Computed values

| Crystal | Symmetry | Case | Functional | Atomic volume [Å3/atom] |
|---|---|---|---|---|
| orthorhombic HfRh$_5$ intermetallic | Cmmm | under biaxial strain of -1% in the (001) plane | r2SCAN | 14 |